Calculated properties

Task: estimate the r2SCAN+rVV10 result for C12H22BN in P21.
Answer: zz component of the B electric-field-gradient tensor in its principal axis system 1.81 ×10²¹ V/m², η of the EFG at B 0.07, absolute value of eQV_zz/h at the boron nucleus 1.77 MHz, highest ν_NQR(B) 0.888 MHz, zz component of the N electric-field-gradient tensor in its principal axis system -4.97 ×10²¹ V/m² and η of the EFG at N 0.06

Q: What does DFT (r2SCAN) give for orthorhombic CaLaNi₂Ga₄ in Amm2?
A: The zz component of the Ca electric-field-gradient tensor in its principal axis system is -2.46 ×10²¹ V/m², the η of the EFG at Ca is 0.93, the absolute value of eQV_zz/h at the calcium nucleus is 2.43 MHz, the highest ν_NQR(Ca) is 0.472 MHz, the zz component of the La electric-field-gradient tensor in its principal axis system is 12.3 ×10²¹ V/m² and the η of the EFG at La is 0.80.

Q: What does DFT (r2SCAN) give for hexagonal LaY₂Co₆ in P6/mmm?
A: The zz component of the Co electric-field-gradient tensor in its principal axis system is 3.09 ×10²¹ V/m², the η of the EFG at Co is 0.52, the absolute value of eQV_zz/h at the cobalt nucleus is 31.4 MHz and the highest ν_NQR(Co) is 6.53 MHz.

Q: What does DFT (r2SCAN) give for tetragonal SrLa₂MgRh in P4/mmm?
A: The zz component of the Sr electric-field-gradient tensor in its principal axis system is -1.13 ×10²¹ V/m², the η of the EFG at Sr is 0.00, the absolute value of eQV_zz/h at the strontium nucleus is 8.31 MHz, the highest ν_NQR(Sr) is 1.38 MHz, the zz component of the La electric-field-gradient tensor in its principal axis system is -5.59 ×10²¹ V/m² and the η of the EFG at La is 0.53.

Q: What does r2SCAN+rVV10 give for hexagonal TlAs₄O₆Br in P6/mmm?
A: The zz component of the O electric-field-gradient tensor in its principal axis system is 9.99 ×10²¹ V/m², the η of the EFG at O is 0.87, the absolute value of eQV_zz/h at the oxygen nucleus is 6.19 MHz, the highest ν_NQR(O) is 1.67 MHz, the zz component of the Br electric-field-gradient tensor in its principal axis system is 1.07 ×10²¹ V/m² and the η of the EFG at Br is 0.00.

Task: estimate the r2SCAN+rVV10 result for Cs2PbGeBr6 in Fm-3m.
Answer: zz component of the Cs electric-field-gradient tensor in its principal axis system 0.00 ×10²¹ V/m², zz component of the Pb electric-field-gradient tensor in its principal axis system 0.00 ×10²¹ V/m², zz component of the Ge electric-field-gradient tensor in its principal axis system 0.00 ×10²¹ V/m², zz component of the Br electric-field-gradient tensor in its principal axis system 24.3 ×10²¹ V/m², η of the EFG at Br 0.00 and absolute value of eQV_zz/h at the bromine nucleus 181 MHz

Q: What does DFT (r2SCAN) give for orthorhombic YRh₂Al₁₀ in Cmcm?
A: The zz component of the Y electric-field-gradient tensor in its principal axis system is 2.03 ×10²¹ V/m², the η of the EFG at Y is 0.36, the zz component of the Rh electric-field-gradient tensor in its principal axis system is 1.24 ×10²¹ V/m² and the η of the EFG at Rh is 0.91.

Q: What does DFT (r2SCAN) give for orthorhombic CaAuGaAl in Cmc2₁?
A: The zz component of the Ca electric-field-gradient tensor in its principal axis system is 2.27 ×10²¹ V/m², the η of the EFG at Ca is 0.69, the absolute value of eQV_zz/h at the calcium nucleus is 2.24 MHz, the highest ν_NQR(Ca) is 0.455 MHz, the zz component of the Ga electric-field-gradient tensor in its principal axis system is -3.16 ×10²¹ V/m² and the η of the EFG at Ga is 0.44.

Task: estimate the r2SCAN+rVV10 result for KTl2RuBr8 in P2/m.
Answer: zz component of the Ru electric-field-gradient tensor in its principal axis system 10.4 ×10²¹ V/m², η of the EFG at Ru 0.19, absolute value of eQV_zz/h at the ruthenium nucleus 116 MHz and highest ν_NQR(Ru) 34.6 MHz

Q: What does r2SCAN+U+rVV10 give for monoclinic Cs₂LiMnCl₆ in C2/m?
A: The zz component of the Cs electric-field-gradient tensor in its principal axis system is 4.09 ×10²¹ V/m², the η of the EFG at Cs is 0.62, the absolute value of eQV_zz/h at the cesium nucleus is 0.339 MHz, the highest ν_NQR(Cs) is 0.070 MHz, the zz component of the Li electric-field-gradient tensor in its principal axis system is -0.071 ×10²¹ V/m² and the η of the EFG at Li is 0.58.

Q: What does DFT (r2SCAN) give for tetragonal TaWMo₆ in P4/mmm?
A: The zz component of the Ta electric-field-gradient tensor in its principal axis system is 1.16 ×10²¹ V/m², the η of the EFG at Ta is 0.00, the absolute value of eQV_zz/h at the tantalum nucleus is 89.1 MHz, the highest ν_NQR(Ta) is 19.1 MHz, the zz component of the W electric-field-gradient tensor in its principal axis system is -1.04 ×10²¹ V/m² and the η of the EFG at W is 0.00.

Q: What does DFT (r2SCAN) give for hexagonal ScCoSb in P-62m?
A: The zz component of the Sc electric-field-gradient tensor in its principal axis system is 0.08 ×10²¹ V/m², the η of the EFG at Sc is 0.57, the absolute value of eQV_zz/h at the scandium nucleus is 0.409 MHz, the highest ν_NQR(Sc) is 0.085 MHz, the zz component of the Co electric-field-gradient tensor in its principal axis system is 1.04 ×10²¹ V/m² and the η of the EFG at Co is 0.13.